low-density non-crystalline InGaZnO$_{4}$ (mass density 5.53 g/cm³), Ga atom (neighbours O at 1.83, 1.87 and 1.95 Å; nearest metal Ga at 2.76 Å; 1.83 Å from the defect) with the most spin in its sphere at an O vacancy (charge +1; the missing O was bonded to 3 In and 1 Ga; nearest metals Ga at 1.8 Å, In at 2.3 Å, In at 2.5 Å, In at 2.7 Å and Ga at 3.3 Å)
functional: LAK on r2SCAN geometries
remark: not checked against measurements; a learned potential made the glass; the isotropic part lacks core polarization; this form is never the stable one in HSE06
⁶⁹Ga isotropic hyperfine coupling constant: 2989 MHz
principal value of A(⁶⁹Ga) with the smallest magnitude: 2907 MHz
principal ⁶⁹Ga hyperfine coupling constant of intermediate magnitude: 2910 MHz
principal ⁶⁹Ga hyperfine coupling constant of largest magnitude: 3150 MHz

amorphous Ga$_{2}$O$_{3}$, Ga atom (neighbours O at 1.89 and 1.92 Å; H at 1.58 Å; nearest metal Ga at 3.03 Å; 1.2 Å from the defect) with the most spin in its sphere at an O vacancy holding one H (charge 0; as H on metal; the missing O was bonded to 2 Ga; nearest metals Ga at 1.2 Å, Ga at 2.2 Å, Ga at 3.2 Å, Ga at 3.5 Å and Ga at 3.5 Å)
functional: r2SCAN
remark: not checked against measurements; a learned potential made the glass; this method's Ga and In couplings were 30 to 70% too small in two measured radicals; the isotropic part lacks core polarization; this form is never the stable one in HSE06
⁶⁹Ga isotropic hyperfine coupling constant: 1499 MHz
principal value of A(⁶⁹Ga) with the smallest magnitude: 1396 MHz
principal ⁶⁹Ga hyperfine coupling constant of intermediate magnitude: 1403 MHz
principal ⁶⁹Ga hyperfine coupling constant of largest magnitude: 1698 MHz

amorphous Ga-Zn mixed oxide with a molar Ga-to-Zn ratio of 1:1, Ga atom (neighbours O at 1.83, 1.86, 1.88 and 1.92 Å; nearest metal Ga at 2.75 Å; 1.89 Å from the defect) at an O vacancy (charge +1; the missing O was bonded to 2 Ga and 1 Zn; nearest metals Ga at 1.7 Å, Ga at 1.9 Å, Zn at 2.6 Å, Zn at 2.8 Å and Ga at 3.3 Å)
functional: LAK on r2SCAN geometries
remark: not checked against measurements; a learned potential made the glass; it may ionize in a larger cell; the isotropic part lacks core polarization; this form is never the stable one in HSE06
⁶⁹Ga isotropic hyperfine coupling constant: 201 MHz
principal value of A(⁶⁹Ga) with the smallest magnitude: 192 MHz
principal ⁶⁹Ga hyperfine coupling constant of intermediate magnitude: 192 MHz
principal ⁶⁹Ga hyperfine coupling constant of largest magnitude: 219 MHz

amorphous Ga-Zn oxide (Ga:Zn = 5:1), Ga atom (neighbours O at 1.84, 1.88 and 1.89 Å; H at 1.86 Å; nearest metal Ga at 2.67 Å; 1.53 Å from the defect) at an O vacancy holding one H (charge 0; as H on metal; the missing O was bonded to 3 Ga; nearest metals Ga at 1.5 Å, Ga at 1.8 Å, Ga at 2.1 Å, Ga at 3.2 Å and Ga at 3.7 Å)
functional: HSE06 on r2SCAN geometries
remark: not checked against measurements; a learned potential made the glass; this method's Ga and In couplings were 30 to 70% too small in two measured radicals; the isotropic part lacks core polarization; this form is never the stable one in HSE06
⁶⁹Ga isotropic hyperfine coupling constant: 687 MHz
principal value of A(⁶⁹Ga) with the smallest magnitude: 643 MHz
principal ⁶⁹Ga hyperfine coupling constant of intermediate magnitude: 650 MHz
principal ⁶⁹Ga hyperfine coupling constant of largest magnitude: 769 MHz

amorphous In-Ga-Zn oxide (In:Ga:Zn = 1:4:1), Ga atom (neighbours O at 1.83, 1.88 and 1.95 Å; nearest metal Zn at 3.04 Å; 1.77 Å from the defect) with the most spin in its sphere at an O vacancy (charge +1; the missing O was bonded to 3 Ga; nearest metals Ga at 1.8 Å, Ga at 2.4 Å, Ga at 2.8 Å, Ga at 2.9 Å and Ga at 3.1 Å)
functional: r2SCAN
remark: not checked against measurements; a learned potential made the glass; this method's Ga and In couplings were 30 to 70% too small in two measured radicals; the isotropic part lacks core polarization; this form is never the stable one in HSE06
⁶⁹Ga isotropic hyperfine coupling constant: 3041 MHz
principal value of A(⁶⁹Ga) with the smallest magnitude: 2960 MHz
principal ⁶⁹Ga hyperfine coupling constant of intermediate magnitude: 2961 MHz
principal ⁶⁹Ga hyperfine coupling constant of largest magnitude: 3203 MHz